amorphous indium-gallium oxide (3:1 In:Ga), defectless by HSE06 ΔSCF on r2SCAN geometries (remark: such values missed their lab check; a learned potential made the glass) → Δ⟨BE(O 1s) − BE(Ga 2p)⟩ vs. crystalline β-Ga2O3, average over 8 quenched samples -0.41 eV, Δ⟨E_B(O 1s) − E_B(Ga 2p)⟩ relative to crystalline β-Ga2O3, minimum of 8 quenched samples -0.50 eV, ΔΔE_B(O 1s − Ga 2p), atom-averaged, relative to crystalline β-Ga2O3, highest of 8 quenched samples -0.33 eV, run-to-run scatter (1σ, 8 melt-quench runs) of the change in average ΔE_B(O 1s − Ga 2p) 0.06 eV, change in the mean O 1s − In 3d binding-energy difference relative to crystalline In2O3, mean over 8 quenched samples -0.04 eV, Δ(mean ΔBE O 1s − In 3d) vs crystalline In2O3, lowest among 8 quenched samples -0.09 eV